Simulation summary

When Au (Fm-3m) is measured, the bulk modulus is 171 GPa (fcc, 298 K, from elastic constants). face-centered cubic Au was studied in r²SCAN, where its bulk elastic modulus equals 155 GPa. Within PBEsol, AlIn3P4 in P-43m, #215 is found to have a bulk elastic modulus of 71 GPa. Hf3InN4 in Pm-3m was studied in SevenNet-l3i5 (machine-learned potential), where its bulk elastic modulus equals 276 GPa. Within MACE-MPA-0 (machine-learned potential), KNaH2O2 in Pm, #6 is found to have a bulk elastic modulus of 11 GPa. As measured, InAs (Fm-3m) has a bulk modulus of 40.6 GPa (rock-salt, high-pressure phase, extrapolated to zero pressure, EDXD). rock-salt InAs was studied in PET-MAD-S 1.6 (machine-learned potential), where its bulk elastic modulus equals 62 GPa. MnCd3O4 in Pm-3m was studied in PET-OMat-S (machine-learned potential) (remark: not the ground state), where its bulk elastic modulus equals 128 GPa. W3MoGeSi7 in Pm, #6 was studied in PET-OMat-S (machine-learned potential), where its bulk elastic modulus equals 206 GPa. PtNi3SiGe3 in Pm, #6 was studied in SevenNet-l3i5 (machine-learned potential), where its bulk elastic modulus equals 147 GPa. Experiment gives Y2Si2O7 (γ, P21/c) a bulk modulus of 112 GPa (ceramic). beta-Y2Si2O7 was studied in PBEsol, where its bulk elastic modulus equals 145 GPa. HgZn5STe5 in P3m1, #156 was studied in r²SCAN, where its bulk elastic modulus equals 50 GPa. Within SevenNet-l3i5 (machine-learned potential), ZrV3Si8 in C222, #21 is found to have a bulk elastic modulus of 161 GPa. GaAlInP3 in Cm was studied in PET-OMAD-S+D3(BJ) (machine-learned potential), where its bulk elastic modulus equals 80 GPa.